First-principles data

Q: What does r²SCAN give for crystalline W3Pd/amorphous ZrO2, with 2 O/nm² at the interface (remark: a learned potential made the glass; this method failed its lab check)?
A: The effective workfunction Φ_eff is 4.134 eV.

Q: What does r²SCAN give for crystalline HfMo/amorphous Al2O3 (remark: a learned potential made the glass; this method failed its lab check)?
A: The effective workfunction Φ_eff is 3.722 eV.

Q: What does r²SCAN give for crystalline MoWC2/amorphous HfO2 (remark: a learned potential made the glass; this method failed its lab check)?
A: The effective workfunction Φ_eff is 4.292 eV.

Q: What does r²SCAN give for largely disordered Pb/amorphous HfO2, with 7 O/nm² at the interface (remark: a learned potential made the glass; this method failed its lab check)?
A: The effective workfunction Φ_eff is 4.794 eV.

Task: estimate the r²SCAN result for Pb3Nb/amorphous ZrO2 (remark: a learned potential made the glass; this method failed a lab check: effective work function on HfO₂).
Answer: effective workfunction Φ_eff 4.170 eV

Task: estimate the r²SCAN result for crystalline WZrC2/amorphous Al2O3, with 7 O/nm² at the interface (remark: a learned potential made the glass; this method failed its lab check).
Answer: effective workfunction Φ_eff 4.358 eV

Q: What does r²SCAN give for V3Ir on amorphous HfO2 (remark: a learned potential made the glass; this method failed a lab check: effective work function on HfO₂)?
A: The effective workfunction Φ_eff is 3.942 eV.

Q: What does r²SCAN give for Tc3Al/amorphous ZrO2 (remark: a learned potential made the glass; this method failed a lab check: effective work function on HfO₂)?
A: The effective workfunction Φ_eff is 4.034 eV.

Task: estimate the r²SCAN result for crystalline IrMo/amorphous Al2O3, with 2 O/nm² at the interface (remark: a learned potential made the glass; this method failed its lab check).
Answer: effective workfunction Φ_eff 5.107 eV

Q: What does r²SCAN give for crystalline Nb3Re/amorphous ZrO2, with 4.5 O/nm² at the interface (remark: a learned potential made the glass; this method failed its lab check)?
A: The effective workfunction Φ_eff is 3.774 eV.

Q: What does r²SCAN give for BiNi/amorphous HfO2 (remark: a learned potential made the glass; this method failed a lab check: effective work function on HfO₂)?
A: The effective workfunction Φ_eff is 4.294 eV.

Task: estimate the r²SCAN result for Lu3Zn on amorphous HfO2 (remark: a learned potential made the glass; this method failed a lab check: effective work function on HfO₂).
Answer: effective workfunction Φ_eff 3.282 eV

Task: estimate the r²SCAN result for OsW/amorphous HfO2 (remark: a learned potential made the glass; this method failed a lab check: effective work function on HfO₂).
Answer: effective workfunction Φ_eff 4.207 eV

Task: estimate the r²SCAN result for Hf3Co/amorphous SiO2 (remark: a learned potential made the glass).
Answer: effective workfunction Φ_eff 3.742 eV and work function of the metal surface exposed by separating the interface 3.498 eV

Task: estimate the r²SCAN result for crystalline Zn on amorphous HfO2 (remark: a learned potential made the glass; this method failed its lab check).
Answer: effective workfunction Φ_eff 3.935 eV

Q: What does r²SCAN give for crystalline NbYN2 on amorphous Al2O3 (remark: a learned potential made the glass; this method failed its lab check)?
A: The effective workfunction Φ_eff is 3.124 eV.

Task: estimate the r²SCAN result for crystalline Tc3Nb on amorphous HfSiO4 (remark: a learned potential made the glass; this method failed its lab check).
Answer: effective workfunction Φ_eff 4.483 eV

Q: What does r²SCAN give for Ni3Mo/amorphous ZrO2 (remark: a learned potential made the glass; this method failed a lab check: effective work function on HfO₂)?
A: The effective workfunction Φ_eff is 4.376 eV.

Q: What does r²SCAN give for crystalline MoZrN2 on amorphous HfO2 with 4.5 O/nm² between them (remark: a learned potential made the glass; this method failed its lab check)?
A: The effective workfunction Φ_eff is 4.729 eV.